Simulation summary

Fr4Sr3CaBi4 (space group No. 111) / r2SCAN+rVV10 / cell volume per atom 49 A^3/atom
TiCr2In (space group No. 99) / r²SCAN / cell volume per atom 16 A^3/atom
SrSc2SiO6 (space group No. 2) / r²SCAN / cell volume per atom 13 A^3/atom
CrVTe4 (space group No. 62) / r2SCAN+rVV10 / cell volume per atom 26 A^3/atom